Pb/InSe monolayer with one upper-face Se monovacancy (one Pb atom, no substrate) (at the transition state for passing through) was studied in r²SCAN+rVV10, where its z (mid-plane of the sheet = 0) equals -0.06 angstrom, its electrons lost by Pb according to Bader charge analysis equals 0.51 e, its Hirshfeld atomic spin moment, Pb equals 0.00 μB, its N↑ − N↓ equals 0.0 μB, its minimum Pb–In distance equals 2.74 angstrom and its energy required to deform the sheet equals 3.45 eV.